* triclinic CaSi2O5: HSE theoretical least direct gap 7.18 eV
* Cd3Se2S (P3m1): HSE theoretical least direct gap 1.59 eV